DFT results

Compound	Space group	Method	Result
Ca5SnZn4	P4/mmm	r2SCAN meta-GGA	interband ε2 (0.5 eV) 71; interband ε2 (0.75 eV) 23; interband ε2 (1 eV) 13; interband ε2 (1.25 eV) 9.6; interband ε2 (1.5 eV) 8.1; interband ε2 (2 eV) 10
Cl6FeGa	Cm	HSE06 hybrid DFT	calculated least direct gap 3.37 eV
GeSi2Y2	Immm	HSE06 hybrid DFT	calculated band gap 0.00 eV
Mg8Pd2Si	C2/m	r2SCAN meta-GGA	interband ε2 (3 eV) 8.6; interband ε2 (5 eV) 3.5
InRhTiZn	F-43m	r2SCAN meta-GGA	plasma frequency 1.28 eV; rms Fermi velocity 1.73 ×10⁵ m/s; resistivity times mean free path 57.2 ×10⁻¹⁶ Ω m²
Bi2Sr	P2_1/m	r2SCAN+rVV10	nearest neighbours (Bi–Bi) 3.11 Å; nearest neighbours (Sr–Bi) 3.45 Å
Hf3AuC2	P63/mmc	r2SCAN meta-GGA	interband ε2 (0.5 eV) 34; interband ε2 (0.75 eV) 35; interband ε2 (1 eV) 27; interband ε2 (1.25 eV) 21; interband ε2 (1.5 eV) 23; interband ε2 (2 eV) 21
BiLaNa2O4	P2/m	r2SCAN meta-GGA	field gradient Vzz (La) 14.0 ×10²¹ V/m²; field gradient's asymmetry (La) 0.18; quadrupole coupling size (La) 70.0 MHz; highest NQR line (La) 14.9 MHz; field gradient Vzz (Bi) 8.70 ×10²¹ V/m²; field gradient's asymmetry (Bi) 0.60